Calculated properties

1. MoWGaO6 in No. 7: r²SCAN+U Bader volume averaged over Ga sites 7.0 Å3, Bader volume averaged over W sites 9.8 Å3, Bader volume averaged over Mo sites 10.5 Å3, Bader volume averaged over O sites 11.9 Å3
2. In7S10 in No. 155: r²SCAN+rVV10 Bader volume averaged over In sites 18.9 Å3, Bader volume averaged over S sites 31.3 Å3
3. Co2FeSi in P4/mmm: r2SCAN meta-GGA Bader volume averaged over Co sites 11.3 Å3, Bader volume averaged over Fe sites 10.3 Å3, Bader volume averaged over Si sites 11.0 Å3
4. PrLaCs2Se4 in No. 10: r²SCAN+rVV10 Bader volume averaged over Cs sites 38.8 Å3, Bader volume averaged over La sites 22.5 Å3, Bader volume averaged over Pr sites 21.2 Å3, Bader volume averaged over Se sites 40.2 Å3
5. RbLi3Hg4Br12 in R32: r²SCAN+rVV10 Bader volume averaged over Rb sites 31.4 Å3, Bader volume averaged over Li sites 3.8 Å3, Bader volume averaged over Hg sites 28.1 Å3, Bader volume averaged over Br sites 39.0 Å3
6. AlNiMn2 in No. 119: r2SCAN meta-GGA Bader volume averaged over Mn sites 13.2 Å3, Bader volume averaged over Ni sites 15.8 Å3, Bader volume averaged over Al sites 8.5 Å3
7. GaRh6Ti in No. 123: r2SCAN meta-GGA Bader volume averaged over Ti sites 8.8 Å3, Bader volume averaged over Rh sites 15.2 Å3, Bader volume averaged over Ga sites 10.8 Å3
8. Y8Ge3Te5 in No. 166: r²SCAN+rVV10 Bader volume averaged over Y sites 16.7 Å3, Bader volume averaged over Ge sites 36.0 Å3, Bader volume averaged over Te sites 40.6 Å3
9. Bi2GaCa in No. 129: r²SCAN+rVV10 Bader volume averaged over Ca sites 15.4 Å3, Bader volume averaged over Ga sites 22.9 Å3, Bader volume averaged over Bi sites 36.4 Å3
10. Rb3CoF6 in P-1: r²SCAN+U Bader volume averaged over Rb sites 25.9 Å3, Bader volume averaged over Co sites 7.2 Å3, Bader volume averaged over F sites 16.1 Å3
11. PtIrCo14 in No. 123: r2SCAN meta-GGA Bader volume averaged over Co sites 10.7 Å3, Bader volume averaged over Ir sites 17.0 Å3, Bader volume averaged over Pt sites 17.0 Å3
12. GaY8Ge5 in No. 82: r2SCAN meta-GGA Bader volume averaged over Y sites 17.3 Å3, Bader volume averaged over Ga sites 34.7 Å3, Bader volume averaged over Ge sites 35.0 Å3
13. Fe6Ta2B in No. 139: r2SCAN meta-GGA Bader volume averaged over Ta sites 13.8 Å3, Bader volume averaged over Fe sites 11.9 Å3, Bader volume averaged over B sites 8.0 Å3
14. SrTeSe3 in No. 62: r²SCAN+rVV10 Bader volume averaged over Sr sites 19.4 Å3, Bader volume averaged over Te sites 22.8 Å3, Bader volume averaged over Se sites 30.8 Å3
15. PuCs4O5 in No. 79: r²SCAN+U Bader volume averaged over Cs sites 35.0 Å3, Bader volume averaged over Pu sites 17.1 Å3, Bader volume averaged over O sites 17.2 Å3
16. Co5Na3O10 in No. 8: r²SCAN+U Bader volume averaged over Na sites 8.4 Å3, Bader volume averaged over Co sites 7.0 Å3, Bader volume averaged over O sites 12.6 Å3
17. Y2SrGe2 in No. 127: r2SCAN meta-GGA Bader volume averaged over Y sites 22.0 Å3, Bader volume averaged over Sr sites 19.9 Å3, Bader volume averaged over Ge sites 33.4 Å3
18. Cu6Ni6Ca in No. 71: r2SCAN meta-GGA Bader volume averaged over Ca sites 12.0 Å3, Bader volume averaged over Ni sites 12.3 Å3, Bader volume averaged over Cu sites 12.3 Å3
19. GaIrRuSc in No. 47: r2SCAN meta-GGA Bader volume averaged over Sc sites 9.0 Å3, Bader volume averaged over Ru sites 18.0 Å3, Bader volume averaged over Ir sites 20.4 Å3, Bader volume averaged over Ga sites 11.9 Å3
20. ZrNi4Zn3 in Pmma: r2SCAN meta-GGA Bader volume averaged over Zr sites 12.8 Å3, Bader volume averaged over Ni sites 13.3 Å3, Bader volume averaged over Zn sites 12.1 Å3
21. Rh9V2Mg in No. 123: r2SCAN meta-GGA Bader volume averaged over Mg sites 5.0 Å3, Bader volume averaged over V sites 9.0 Å3, Bader volume averaged over Rh sites 15.7 Å3
22. Zn4Ag3Rh in No. 123: r2SCAN meta-GGA Bader volume averaged over Rh sites 16.8 Å3, Bader volume averaged over Ag sites 17.7 Å3, Bader volume averaged over Zn sites 12.4 Å3
23. Mg30NiCoO32 in P4/mmm: r²SCAN+U Bader volume averaged over Mg sites 4.4 Å3, Bader volume averaged over Ni sites 8.7 Å3, Bader volume averaged over Co sites 8.9 Å3, Bader volume averaged over O sites 13.9 Å3
24. Ti3Cd2O8 in No. 12: r2SCAN meta-GGA Bader volume averaged over Cd sites 15.2 Å3, Bader volume averaged over Ti sites 6.9 Å3, Bader volume averaged over O sites 13.2 Å3